{"compound": "TiVMoMn", "space_group": "P4mm, #99", "method": "DFT-r2SCAN", "colour CIELAB (L*)": 80, "colour CIELAB (a*)": 1, "colour CIELAB (b*)": 0.00, "colour CIELAB (C*)": 1}
{"compound": "Pt5AlSi", "space_group": "P4/mmm, #123", "method": "DFT-r2SCAN", "colour CIELAB (L*)": 81, "colour CIELAB (a*)": 2, "colour CIELAB (b*)": -2, "colour CIELAB (C*)": 3}